First-principles data

Experimentally, N4Si3 (amorphous) has an electron mass of 0.5 m_e (film, approximate value). PBE+D3 predicts that beta-N4Si3 (under biaxial strain of +2.25% in the (11-20) plane) has a CBM effective mass of 0.50 m_e.

rev-vdW-DF2 predicts that CuGe2O5Sn (space group P3m1) (biaxially strained by +1.5% in the (0001) plane, cell otherwise fixed) has a magnetic moment of 0.03 μB/atom.

WC predicts that GeSiTi2 (space group Pmma) (under biaxial strain of +4.5% in the (100) plane) has an electronic DOS in a window of about ±0.2 eV centered on the Fermi energy of 0.417 states/eV per atom.

SevenNet-0 (machine-learned potential) gives CoCrFe2Ti4 (space group R3m) an atomic volume of 13.2 Å^3/atom.

PBE gives CIn2S (space group P3m1) an atomic volume of 21.4 Å^3/atom.

PET-OMat-S (machine-learned potential) predicts that As2In4NP (space group Cm) has a heat of formation of -0.05 eV per atom.

PBE predicts that CdZn7Te8 (space group R3m) (+1% biaxial strain in the (0001) plane) has an atomic volume of 30.8 Å^3/atom.

PET-MAD-S 1.6 (machine-learned potential) predicts that TiGe2O6 (space group C2) (+3% uniaxial strain along [001], other dimensions held) has a strain energy of 2.532 meV/atom and a uniaxial stress (tension positive) of 1.722 GPa.